{"formula": "TaMnIrNi", "sg": "Pmmm", "xc": "vdW-DF-C09", "remark": "doubtful: it includes the strain energy of another functional's geometry", "formation energy [eV per atom]": -0.38}
{"formula": "Hf₅Ga₄", "sg": "P6₃/mcm", "case": "on the lattice of Hf5Al4", "xc": "MACE-MPA-0 (machine-learned potential)", "shear modulus (Hill average) [GPa]": 54.21, "Young's modulus (Hill average) [GPa]": 137.4, "elastic constant C11 [GPa]": 180.7, "elastic constant C12 [GPa]": 74.13, "elastic constant C13 [GPa]": 48.92, "elastic constant C33 [GPa]": 183.5}